## Mg2ZnS3 (P-3m1)
r2SCAN results
atomic volume: 17.1 Å^3/atom

## alarsite (AlAsO4)
DD-RSH-CAM results
calculated minimum vertical band gap: 9.487 eV

## Sn4CdSeTe4 (R3m)
HSE06 results
calculated band gap: 0.29 eV

## BaCaNi (P21/m)
HSE06 results
formation energy per atom: -0.03 eV per atom

## ordered Mg0.5Zn0.5S (I41/amd)
HSE06 results
calculated minimum vertical band gap: 2.392 eV

## CdMnP (P4/nmm)
r2SCAN results
atomic volume: 17.5 Å^3/atom

## ZrRu3Si2 (P6/mmm)
RPA@r2SCAN results
remark: doubtful: it includes the strain energy of another functional's geometry
formation energy per atom: -0.50 eV per atom

## LaNi2B2C (I4/mmm), on the lattice of LaIr2B2C
vdW-DF results
calculated band gap: 0.00 eV

## CaMg3SnN4 (Cm)
r2SCAN results
ρ: 3.857 g/cm3
average nearest-neighbor distance ⟨d_NN⟩: 2.090 Å
unit-cell parameter a: 11.47 Å
cell parameter along the b axis: 3.412 Å
c: 8.365 Å
cell angle beta (conventional cell): 130.8 °

## TaMo5 (Cmmm), pressurized to 15 GPa
HSE06 results
remark: without LO-TO splitting
ω_max(Γ): 310 cm-1

## Mg2CdZnSe4 (Amm2)
PBEsol results
atomic volume: 25.6 Å^3/atom

## K2AcSbTe4 (P2/m)
PET-OMat-S (machine-learned potential) results
bulk modulus B: 23 GPa

## LaIrZn (P-6m2)
LDA results
calculated band gap: 0.00 eV

## VP4 (C2/c), under biaxial strain of -0.8% in the (100) plane
MS1 results
calculated band gap: 0.00 eV

## Lu2Sc3In2N7 (R3m)
r2SCAN results
formation energy per atom: -1.49 eV per atom

## Sr2AgAuCu2Si4 (C222)
r2SCAN results
density of states N(E) averaged over approximately E_F ± 0.4 eV: 0.307 states/eV per atom
Voigt–Reuss–Hill shear modulus: 51.95 GPa
E_VRH: 130.6 GPa
largest normal-mode wavenumber at the simulation cell's Brillouin-zone center: 370.0 cm-1
energy of mixing ΔE_mix (reference states: SrAuCuSi2 and SrAgCuSi2, both in space group I-4m2): -1.013 meV/atom
Poisson's ratio from the Hill-averaged bulk and shear moduli: 0.257